Calculated properties

Compound	System	Functional	Remark	Shortest Zn-F bond distance [Å]	Distance from Zn to its farthest bonded F neighbor [Å]	Internuclear distance of the zinc-oxygen bond [Å]	Interatomic distance of the Zn-N bond (substrate to adsorbate) [Å]
fluorinated ZnO(10-10) surface of wurtzite, 11.9 F per nm²	surface Zn atom (bonded to 2 F and O, and to N of the adsorbate; 0.2 Å below the adsorbate-free surface's top heavy atom) beside intact adsorbed aniline, adsorbed at an areal density of 0.75/nm²	r2SCAN+rVV10	the surface is metastable, as it has a lower form; a bond of the surface opens	1.92	1.96	1.94	2.03